Simulation summary

| Formula | Symmetry | Case | Theory | Remark | Result |
|---|---|---|---|---|---|
| an N vacancy near the interface of Al2O3 on Al0.25Ga0.75N(0001) | - | 1.5 Å into the Al0.25Ga0.75N from interface 1, the Ga face, (0001), of Al0.25Ga0.75N against Al2O3, at a site bonded to 1 Al + 3 Ga | HSE06 | one site in one model; this method missed its lab check | Fermi-contact term A_iso for Ga-69, atom of highest spin density, q = -2 1771.3 MHz |
| GaN | P6₃mc | copper interstitial at an a-type edge dislocation threading along [0001], Burgers vector 1/3⟨11-20⟩, line along [0001], glide plane (1-100), core structure: 5/7 ring, one defect per 10.4 Å of line | r²SCAN | this method missed its lab check in Si | segregation energy to the dislocation for charge state +1, sign chosen so that positive means attraction 3.51 eV |
| the gas-phase dissociation SiClBr2I⁻ → SiClBrI⁻ + Br | - | - | ωB97M-V//ωB97X-D3(BJ) | not checked against measurements | E_diss at 0 K 1.91 eV |
| HfZrO₄ | Pc | interstitial boron (Bᵢ) diffusion, an ordered alloy, path: the lowest for long-range travel along one line, charge -1 | PBEsol | a rival form or path lies close; not checked against measurements | migration volume (positive if pressure raises the barrier) 2.5 Å³; ∂E_m/∂ε_biax in the (001) plane, tensile strain positive 31 meV/%; slope of the hopping barrier versus tensile strain for uniaxial loading along [100] 48 meV/% |
| a-InGaZnO (In:Ga:Zn = 4:2:3) | - | O atom (bonded to 2 In and 2 Zn; 3.28 Å from the defect) at an O vacancy (charge +2; the missing O was bonded to 1 Ga and 2 Zn; nearest metals Zn at 2.0 Å, Ga at 2.1 Å, Zn at 2.3 Å, In at 3.5 Å and Ga at 3.6 Å) | HSE06 on r2SCAN geometries | such values missed their lab check; a learned potential made the glass | electric quadrupole coupling constant C_Q of the O-17 nucleus -2.07 MHz |
| otherwise H-terminated Si(110) | - | reaction SiH3* + H* → SiH2* + H2(g) (elimination from an adsorbed fragment; the group's H leaves with the other site's H) at two bonded surface atoms (Ge-SiH3 and Ge-H), cell cross-section 1.25 nm² parallel to the surface | rev-vdW-DF2//r2SCAN+rVV10 | not checked against measurements; the path's product lies well above the lowest | reaction energy including product desorption 1.65 eV; ΔE_r to the adsorbed product state, prior to desorption 1.59 eV; E_des (product) 0.06 eV |
| the gas-phase dissociative electron attachment e⁻ + CuCp(NCMe) → CuCp⁻ + MeCN | - | NCMe: acetonitrile | r2SCAN-D4//ωB97X-D3(BJ) | not checked against measurements; a structure keeps a stray imaginary mode | thermochemical onset at 0 K 0.85 eV |
| Al(CH₃)Br(ads) → Al(CH₃)(ads) + Br(ads) on the Mo(110) surface | - | - | harmonic transition-state theory on r2SCAN+rVV10//rev-vdW-DF2 | the same calculation in rev-vdW-DF2 missed its lab check on barriers | base-10 logarithm of the per-site reverse rate constant in s⁻¹ at 300 °C and unit coverages 9.3 |